{"compound": "He + La system (two neutral atoms in free space)", "system": "head-on approach along the lowest potential curve found, at the stated c.m. energy", "method": "scalar-relativistic LDA", "remark": "not checked against measurements", "closest-approach distance at 1000 eV [Å]": 0.2946, "closest-approach distance at 3000 eV [Å]": 0.1724}
{"compound": "V + Ge system (two neutral atoms in free space)", "system": "head-on approach along the lowest potential curve found, at the stated c.m. energy", "method": "scalar-relativistic MP2", "remark": "not checked against measurements", "closest-approach distance at 3000 eV [Å]": 0.374}
{"compound": "Ne + Sr system (two neutral atoms in free space)", "system": "head-on approach along the lowest potential curve found, at the stated c.m. energy", "method": "scalar-relativistic Hartree-Fock", "remark": "not checked against measurements", "closest-approach distance at 1 eV [Å]": 2.189, "closest-approach distance at 3 eV [Å]": 1.853, "closest-approach distance at 10 eV [Å]": 1.533, "closest-approach distance at 30 eV [Å]": 1.233, "closest-approach distance at 100 eV [Å]": 0.913, "closest-approach distance at 300 eV [Å]": 0.685}
{"compound": "Sb + Hf system (two neutral atoms in free space)", "system": "head-on approach along the lowest potential curve found, at the stated c.m. energy", "method": "scalar-relativistic PBE0", "remark": "not checked against measurements", "closest-approach distance at 300 eV [Å]": 0.985, "closest-approach distance at 1000 eV [Å]": 0.737, "closest-approach distance at 3000 eV [Å]": 0.543}
{"compound": "Be + Na system (two neutral atoms in free space)", "system": "head-on approach along the lowest potential curve found, at the stated c.m. energy", "method": "scalar-relativistic r2SCAN", "remark": "not checked against measurements", "closest-approach distance at 1 eV [Å]": 1.975, "closest-approach distance at 3 eV [Å]": 1.627, "closest-approach distance at 10 eV [Å]": 1.143, "closest-approach distance at 30 eV [Å]": 0.829, "closest-approach distance at 100 eV [Å]": 0.584, "closest-approach distance at 300 eV [Å]": 0.3882}
{"compound": "Br + Te system (two neutral atoms in free space)", "system": "head-on approach along the lowest potential curve found, at the stated c.m. energy", "method": "scalar-relativistic LDA", "remark": "not checked against measurements", "closest-approach distance at 1 eV [Å]": 1.914, "closest-approach distance at 3 eV [Å]": 1.845, "closest-approach distance at 10 eV [Å]": 1.689, "closest-approach distance at 30 eV [Å]": 1.475, "closest-approach distance at 100 eV [Å]": 1.187, "closest-approach distance at 300 eV [Å]": 0.926}
{"compound": "C + Mn system (two neutral atoms in free space)", "system": "head-on approach along the lowest potential curve found, at the stated c.m. energy", "method": "scalar-relativistic MP2", "remark": "not checked against measurements; far from CCSD(T), as second order isn't enough", "closest-approach distance at 3 eV [Å]": 1.161, "closest-approach distance at 10 eV [Å]": 1.038}
{"compound": "an isolated pair of neutral K and I atoms", "system": "lowest electronic state found, head-on collision, by centre-of-mass energy", "method": "scalar-relativistic Hartree-Fock", "remark": "not checked against measurements", "closest-approach distance at 1000 eV [Å]": 0.607, "closest-approach distance at 3000 eV [Å]": 0.4116}